Simulation summary

Formula  Symmetry  Case  Theory  Remark  E_form [eV per atom]
1T-LiTiS2  P-3m1  -  RPA@r2SCAN  -  -1.67
Ga2Ni4FeMn  P4/mmm  -  vdW-DF-cx  doubtful: it includes the strain energy of another functional's geometry  -0.27
Al2Zr6BC  R-3m  2/2 superlattice  GGA-PBEsol  -  -0.48
NbTaS4  P-3m1  1/1 superlattice  HSE06+D3(BJ)  -  -1.24
Mo3NbTa2  R-3m  -  WC  doubtful: it includes the strain energy of another functional's geometry  0.06
PtTiSi  Pnma  -  WC  doubtful: it includes the strain energy of another functional's geometry  -1.07
RuWTa4  P4/mmm  -  MACE-MPA-0 (machine-learned potential)  -  -0.22
In2SeS  P2/m  1/1 superlattice  GGA-PBEsol  doubtful: it relaxed to a cell whose proportions differ from the given one's by over 8%  -0.49
Pd3Nb  Pmmn  -  SOGGA  -  -0.47
Cu2BeSiSe2S2  Amm2  1/1 superlattice  r2SCAN meta-GGA  -  -0.54
Sn2Ti4CP  P-3m1  1/1 superlattice  r2SCAN meta-GGA  -  -0.80
Y6AsPTe4  P2_1/m  2/2 superlattice  MS-PBEl  doubtful: it includes the strain energy of another functional's geometry  -1.52
Mo3Cr3Ge2  R-3  2/2 superlattice  SevenNet-0 (machine-learned potential)  -  -0.21
Pb2CdSnSe2S2  Pm  1 + 1 superlattice  SOGGA  -  -0.48
Ir4Ta2ScYSb4  P2_1  2/2 superlattice  GGA-PBEsol  -  -0.75
PbZr3  I4/mmm  -  BLYP  doubtful: it includes the strain energy of another functional's geometry  -0.05